Calculated properties

## WTe₂(001)/cubic CdSe(110) stack
r2SCAN+rVV10 with HSE06 band edges results
remark: this method failed a lab check: a barrier's change between two metals on one substrate
E_c − E_F at the interface: 0.113 eV
E_F − E_v at the interface: 1.28 eV

## Sr(0001)/BaWO₄(101) stack
r2SCAN+rVV10 results
shortest interfacial contact distance: 2.39 Å
interface dipole potential step ΔV: 1.65 eV

## KGa₃(112)/Sr₂TiO₄(001) stack
r2SCAN+rVV10 results
work of separation: 0.608 J m-2
shortest interfacial contact distance: 1.85 Å
interface dipole potential step ΔV: 1.82 eV

## BaPdS₂(010)/GaAs(110) heterointerface
r2SCAN+rVV10 with HSE06 band edges results
valence-band offset (BaPdS₂ minus GaAs): -0.883 eV
conduction-band offset (BaPdS₂ minus GaAs): -0.986 eV

## F-43m ScPdSb(110) on I41/amd YPO4(100)
r2SCAN+rVV10 with HSE06 band edges results
valence-band offset (ScPdSb minus YPO₄): 5.02 eV
conduction-band offset (ScPdSb minus YPO₄): -2.45 eV

## CoSi₂(110)/TaRuSb(110) stack
r2SCAN+rVV10 with HSE06 band edges results
remark: this method failed a lab check: a barrier's change between two metals on one substrate
E_c − E_F at the interface: 0.489 eV
E_F − E_v at the interface: 0.758 eV

## amorphous SiO₂/HfO₂ with a mixed-oxide dipole layer (50% In, 50% Zr)
DFT-r2SCAN results
remark: a learned potential made the glass
ΔV_th: -0.121 V
increase in total thickness (Δd): 2.54 Å
formation energy per cation from the crystalline oxide: 0.472 eV

## Mg₃P₂(110)/ZnSe(110) stack
r2SCAN+rVV10 results
work of separation: 0.612 J m-2
shortest interfacial contact distance: 2.32 Å
interface dipole potential step ΔV: -0.592 eV

## β-(AlₓIn₁₋ₓ)₂O₃ (x = 0.75)/β-AlₓIn₁₋ₓGaO₃ (x = 0.75), strained to β-Ga₂O₃ (010)
a dielectric-dependent hybrid with spin–orbit coupling results
remark: this method failed a lab check: barrier for holes
valence-band offset (β-Al₁.₅In₀.₅O₃ minus β-Al₀.₇₅In₀.₂₅GaO₃): -0.262 eV

## rock-salt NbN(100)/LaTaO₄(001) stack
r2SCAN+rVV10 results
remark: this method failed a lab check: work of separation
work of separation: 1.11 J m-2

## Fm-3m Al(100) on Fm-3m VN(100), fit 2
r2SCAN+rVV10 results
work of separation: 1.40 J m-2
shortest interfacial contact distance: 2.01 Å
work function of Al minus that of VN: 0.775 eV

## In(110)/HfO₂(010) [Pbca] stack, lattice match 2
r2SCAN+rVV10 results
remark: this method failed a lab check: work of separation
work of separation: 0.758 J m-2

## I41/amd Mo2N(101) on Pnna BiTaO4(010)
r2SCAN+rVV10 results
shortest interfacial contact distance: 1.83 Å
interface dipole potential step ΔV: 0.465 eV

## KLaS₂(101̄4)/SrTiO₃(100) stack
r2SCAN+rVV10 results
work of separation: 0.804 J m-2
shortest interfacial contact distance: 2.43 Å
interface dipole potential step ΔV: -0.350 eV

## R-3m PtCoO2(11-20) on P42/mnm MgSb2O6(100)
r2SCAN+rVV10 results
remark: this method failed a lab check: work of separation
work of separation: 1.37 J m-2

## In(101) bonded to corundum-structured Al₂O₃(112̄0)
r2SCAN+rVV10 with HSE06 band edges results
E_c − E_F at the interface: 2.93 eV

## Ir₃Si(001)/Cu(100) stack
r2SCAN+rVV10 results
work of separation: 4.71 J m-2
shortest interfacial contact distance: 2.51 Å
work function of Ir₃Si minus that of Cu: 0.872 eV

## monoclinic Zn₂Sn₂Sb₃N(0 0 1) slab (C2, No. 5)
DFT-r2SCAN results
surface energy σ: 0.37 J m-2

## Al₄C₃(0001)/CaO(100) heterointerface
r2SCAN+rVV10 with HSE06 band edges results
valence-band offset (Al₄C₃ minus CaO): 1.91 eV
conduction-band offset (Al₄C₃ minus CaO): -1.26 eV

## Co₂FeGa(111)/GaGeTe(0001) stack
r2SCAN+rVV10 with HSE06 band edges results
remark: this method failed a lab check: a barrier's change between two metals on one substrate
E_c − E_F at the interface: 0.253 eV
E_F − E_v at the interface: 0.551 eV

## Ni₃Ge(110)/K₂SnCl₆(110) stack
r2SCAN+rVV10 results
shortest interfacial contact distance: 2.22 Å
interface dipole potential step ΔV: -0.0812 eV

## Re₃Zr on a-HfO₂
DFT-r2SCAN results
remark: a learned potential made the glass; this method failed a lab check: effective work function on HfO₂
effective gate work function φ_m,eff: 3.72 eV

## Hf₂N₂S(011̄1)/rhombohedral Al₂O₃(011̄2) heterointerface
r2SCAN+rVV10 with HSE06 band edges results
valence-band offset (Hf₂N₂S minus Al₂O₃): 2.65 eV
conduction-band offset (Hf₂N₂S minus Al₂O₃): -3.80 eV

## Mg₂Si(111)/MgB₄(100) heterointerface
r2SCAN+rVV10 with HSE06 band edges results
valence-band offset (Mg₂Si minus MgB₄): -0.598 eV
conduction-band offset (Mg₂Si minus MgB₄): -0.734 eV